{"formula": "PdCu4", "sg": "P42/m", "case": "r2SCAN structure", "xc": "LAK + Boltzmann transport with a constant mean free path", "remark": "the same calculation in r2SCAN missed its lab check", "apparent carrier conc. n_Hall at 295 K (from magnitude of avg. R_H) [×10²² cm⁻³]": 26.2, "Hall mobility μ_H at 295 K per nanometer of mean free path [cm²/Vs]": 0.246}
{"formula": "TiN(111) surface with a full O monolayer at bulk-continuation N sites, one in three O present as O-H", "case": "3-hexyne adsorbed, 0.93 nm² periodic slab model", "xc": "rev-vdW-DF2//r²SCAN+rVV10", "remark": "not checked against measurements", "non-dissociative adsorption energy (negative if bound) [eV]": -0.79}
{"formula": "α-cristobalite SiO2(101) slab with single (Q3) silanols at a coverage of 4.9 nm⁻²", "case": "O atom (in C4H12NO3Si; bonded to H and O; donating an H bond to O) of the adsorbed product of the step O-SiMe2(NMe2)* + O3 → O-SiMe(NMe2)(CH2-OOOH)* (earlier: SiMe2(NMe2)2 binds at O-H and loses NMe2 as HNMe2), coverage 0.61 × 10¹⁴ cm⁻²", "xc": "r²SCAN on r²SCAN+rVV10 geometries", "remark": "the product may have lower forms", "O Bader charge (ground state) [e]": -0.62}
{"formula": "vacuum-separated HfO2 (112) slab containing 5 cation planes and constructed from the tetragonal structure (space group P42/nmc)", "case": "indices based on a 3.6 × 3.6 × 5.2 Å unit cell, bare surfaces, symmetry preserved", "xc": "r²SCAN+rVV10", "remark": "this method missed its lab check; keeps its phase only while its symmetry is held", "relative change in interlayer spacing from the bulk value for cation layers 1 and 2 (layer 1 at the surface, mean of the two faces) [%]": -19.6, "relative change in interlayer spacing from the bulk value for cation layers 2 and 3 (layer 1 at the surface, mean of the two faces) [%]": 7.2}
{"formula": "the aqueous cleavage of the Ga-P bond of Ga(OH)2(H2O)-PH2 (a cluster model of GaP) by OH⁻", "case": "4 further explicit waters, etchant at 1 mol/L, hydrolysis", "xc": "ωB97M-V/C-PCM//B3LYP-D4", "remark": "this method missed its lab check; in ωB97M-V/SMD it lies below a neighboring minimum, so is no barrier from that side; includes the metal's uptake of water; the metal may hold too few waters", "relative Gibbs energy of TS2 (hydrogen transfer, 25 °C, separated reactants as zero) [kJ/mol]": 6.2}
{"formula": "gas-phase dissociation SnMe3Br → SnMe3 + Br", "xc": "PBE0-D3(BJ)//ωB97X-D3(BJ)", "remark": "not checked against measurements", "D_0 [eV]": 3.70}
{"formula": "single Ag atom on free-standing graphene with a six-atom vacancy (one ring removed) whose 6 edge atoms are substituted by O", "case": "TS for passing through the sheet", "xc": "r²SCAN+rVV10", "vertical distance from the sheet midplane [Å]": 0.00, "Bader charge of Ag [e]": 0.43, "shortest Ag-O distance [Å]": 2.82, "E_def(sheet) [eV]": 0.02}
{"formula": "gas-phase ion-pair formation e⁻ + BMe2(OEt) → BMe(OEt)⁺ + CH3⁻ + e⁻", "xc": "r²SCAN-D4//ωB97X-D3(BJ)", "remark": "not checked against measurements", "0 K thermochemical limit for the reaction [eV]": 9.85}
{"formula": "4H-silicon carbide", "case": "Si-site Hf, site 2a, first shell 4 × C at 1.88 Å on average, in the dopant's best-case growth limit, with Hf at -1.65 eV and Si at -0.07 eV versus their elemental reference phases", "xc": "r²SCAN with HSE06 band edges", "remark": "the defect may not keep this charge in a larger cell; not checked against measurements", "E_f(q = -1, E_F = E_VBM) [eV]": 6.64}
{"formula": "amorphous Si3N4 with 4.3 NH2 and 4.3 NH per nm²", "case": "reaction N-H* + SiMe2(nBu)(NMe2) → N-SiMe2(nBu)* + HNMe2 (SiMe2(nBu)(NMe2) = butyl(dimethylamino)dimethylsilane), 2.33 nm² cell", "xc": "r²SCAN+rVV10", "remark": "one patch of a glass that a learned potential made; the slab has a lower form", "d_TS(H–N) of the bond formed in the reaction [Å]": 1.05, "d_TS(Si–N) of the bond formed in the reaction [Å]": 2.42, "N–H separation at the saddle point for the bond that breaks [Å]": 1.76, "Si–N separation at the saddle point for the bond that breaks [Å]": 1.90, "lower limit on the imaginary-mode wavenumber at the TS [cm-1]": 121, "zero-point energy difference between the transition state and the separated reactants [eV]": 0.10}
{"formula": "gaseous AsH2(CF3)", "case": "name: (trifluoromethyl)arsine", "xc": "PBE0-D3(BJ)//ωB97X-D3(BJ)", "vertical ionization potential [eV]": 10.78, "adiabatic IE [eV]": 9.96}
{"formula": "scandium trialuminide", "sg": "Pm-3m", "case": "CSF on the (111) plane, displacement vector 1/6[11-2]", "xc": "LDA on r²SCAN geometries", "remark": "the same calculation in r2SCAN missed its lab check", "fault energy per unit area [mJ/m²]": 569}